Computed values

LuHf2NbO8 (space group I-4); MACE-MPA-0 (machine-learned potential) (remark: without LO-TO splitting); top optical phonon 780 cm-1
Cd2Al (space group Cmmm), constrained to the Zn2Al lattice; PBEsol (remark: without LO-TO splitting); top optical phonon 328 cm-1
In2Ga3As2Sb3 (space group R3m), +1% biaxial strain parallel to (10-10), zero out-of-plane strain; r²SCAN (remark: without LO-TO splitting); top optical phonon 244 cm-1
ScZn2 (space group P6/mmm); PBEsol (remark: without LO-TO splitting); top optical phonon 229 cm-1
Rb2K3AgO2Te (space group Pmm2), +3% (100) biaxial strain; PBEsol (remark: without LO-TO splitting); top optical phonon 510 cm-1
ScSb2Se2S2Br (space group C2/m), ε = +2% along [010], all other strain components zero; r2SCAN+D3(BJ) (remark: without LO-TO splitting); top optical phonon 291 cm-1
Ba2SiGeO6 (space group P21); rigid-ion Morse (force field) (remark: without LO-TO splitting); top optical phonon 954 cm-1
Zr3MnO (space group Pm-3m), uniaxial [110] strain of -2%; CHGNet 0.3.0 (machine-learned potential) (remark: without LO-TO splitting); top optical phonon 476 cm-1
CsRbCaCl4 (space group I4mm), +1.2% biaxial strain in the (001) plane; PBEsol (remark: without LO-TO splitting); top optical phonon 266 cm-1
ordered Mg0.4Cd0.6S (space group R-3m), constrained to the Mg2Pb3S5 lattice; r²SCAN (remark: without LO-TO splitting); top optical phonon 301 cm-1
RbNbSe3 (space group Cmc21), +2% biaxial strain parallel to (001), zero out-of-plane strain; PBEsol (remark: without LO-TO splitting); top optical phonon 313 cm-1
MgCd2HgTe4 (space group P-42m), at 2 GPa; r²SCAN (remark: without LO-TO splitting); top optical phonon 266 cm-1
magnesium gallium selenide (space group P-42m); PBEsol+D3 (remark: without LO-TO splitting); top optical phonon 323 cm-1
LaYCu2S4 (space group P-3m1), +0.75% (11-20) biaxial strain; r²SCAN (remark: without LO-TO splitting); top optical phonon 425 cm-1
MnCoZn4 (space group P4/mmm), uniaxial [100] strain of -2%; PBEsol (remark: without LO-TO splitting); top optical phonon 264 cm-1
ordered GeS1.5Se0.5 (space group Pm), constrained to the Hf2S3Se lattice; r2SCAN+rVV10 (remark: without LO-TO splitting); top optical phonon 339 cm-1
Cu2CdSnS2Se2 (space group Fmm2); r²SCAN (remark: without LO-TO splitting); top optical phonon 314 cm-1
SrCdS2O8 (space group P-3m1); PBEsol (remark: without LO-TO splitting); top optical phonon 1171 cm-1
HfZrMoAu (space group F-43m); BEEF-vdW (remark: without LO-TO splitting); top optical phonon 184 cm-1
CuAsTe (space group P-3m1); PET-OMat-S (machine-learned potential) (remark: without LO-TO splitting); top optical phonon 236 cm-1
Y2Ir3Zn (space group R-3m); PBEsol (remark: without LO-TO splitting); top optical phonon 285 cm-1
LuTaSe4 (space group P2/c), -3% uniaxial strain along [010]; PET-OMat-S (machine-learned potential) (remark: without LO-TO splitting); top optical phonon 259 cm-1
SrBeSbH (space group P3m1), uniaxial [0001] strain of -1.5%; r²SCAN (remark: without LO-TO splitting); top optical phonon 1532 cm-1
MgSn2 (space group R-3m); r²SCAN (remark: without LO-TO splitting); top optical phonon 219 cm-1